B7O9F3 (#146) by DFT-PBE -> theoretical least direct gap 6.24 eV
Ta3BeN (#63), wavelength: 633, thickness: 10 by DFT (r2SCAN) -> least plasma energy over polarisations 2.87 eV, reflectance at 633 nm 53 %, plasmonic quality −ε1/ε2 at 633 nm 0.00, lightness L* 76, redness a* 1, yellowness b* 4